Calculated properties

crystal  method  remark  work function of the separated electrode [eV]  unrelaxed work of separation [J/m2]
film of W3Bi on a-HfO2  r2SCAN  a learned potential made the glass  4.080  0.374